Computed values

electron attachment to an isolated HCOOH molecule with dissociation into neutral HCO and the OH⁻ anion, parent molecule: formic acid
functional: B2GP-PLYP-D3(BJ)//ωB97X-D3(BJ)
remark: not checked against measurements
thermochemical threshold energy at 0 K: 2.82 eV